{"compound": "a-Ga-Zn-O (cation ratio Ga:Zn = 1:5)", "system": "O atom (bonded to 1 Ga and 3 Zn; 3.52 Å from the defect) at interstitial H (charge +1; as a hydroxyl; nearest metals Zn at 2.6 Å, Zn at 2.7 Å, Zn at 2.8 Å, Zn at 3.0 Å and Zn at 3.0 Å)", "method": "r2SCAN meta-GGA", "remark": "not checked against measurements; a learned potential made the glass; includes a lasting rearrangement of the glass; without the cell's charged background, about 0.2 eV higher per unit of positive charge; with the core hole its sign may differ", "initial-state O 1s core-level binding energy shift relative to the O average in the defect-free film [eV]": -0.21, "ΔE_B(O 1s, initial state) with respect to the same site in the defect-free cell [eV]": 0.01}